| formula | space group | system | method | remark | initial-state chemical shift of the Sc 2p binding energy with respect to the defect-free host, averaged over 2 atoms located 2.2 Å from the center of the defect [eV] | Sc 2p binding energy shift relative to defect-free bulk in the initial-state approximation (single atom 2.3 Å from the defect centre) [eV] | Sc 2p binding energy shift relative to defect-free bulk in the initial-state approximation (single atom 2.5 Å from the defect centre) [eV] | Sc 2p binding energy shift relative to defect-free bulk in the initial-state approximation (single atom 3.7 Å from the defect centre) [eV] | Sc 2p binding energy shift relative to defect-free bulk in the initial-state approximation (single atom 3.9 Å from the defect centre) [eV] | Sc 2p binding energy shift relative to defect-free bulk in the initial-state approximation (single atom 4.0 Å from the defect centre) [eV] |
|---|---|---|---|---|---|---|---|---|---|---|
| cubic Sc2O3 | Ia-3 | interstitial H next to interstitial H, charge 0 | DFT-r2SCAN | such values missed their lab check, which had only other elements | 0.24 | 0.16 | 0.13 | -0.01 | -0.10 | -0.09 |